Task: estimate the r²SCAN ΔSCF on r²SCAN+rVV10 geometries result for an I atom (bonded to Hf) of intact adsorbed HfI4 on anatase TiO₂(001) hydroxylated to 4.7 terminal OH groups/nm² (surface concentration Γ = 0.78 nm⁻²) (remark: not checked against measurements; the real surface's full reconstruction is left out).
Answer: I 3d5/2 binding energy shift relative to I bonded to Hf in gas-phase HfI₄ -1.82 eV, I 3d5/2 BE shift, initial-state part (reference: I bonded to Hf in gas-phase HfI₄) -0.74 eV and electronic relaxation part of the iodine 3d5/2 XPS shift, referenced to I attached to Hf in HfI₄ vapour -1.08 eV